Simulation summary

NH<sub>3</sub> adsorbed on Ru(10-15) precovered with 0.6 cymene per nm², 1.69 nm² cell, cymene: p-cymene by rev-vdW-DF2 (remark: the search may have missed a lower arrangement of the layer) -> shortest bond from adsorbate N to surface Ru 2.19 Å, longest N-H bond length within the adsorbate 1.03 Å